Computed values

Ge(100)-p(2×2) (clean, buckled dimers), C atom (bonded to 3 H and C; one of 4 alike) of intact adsorbed SiH3(NiPr2), coverage 0.78 per nm²
functional: HSE06 ΔSCF on r2SCAN+rVV10 geometries
remark: not checked against measurements
C 1s core-level shift (CLS) from the line of C with bonds to 3 H and to C in gas-phase SiH₃(NiPr₂): -0.24 eV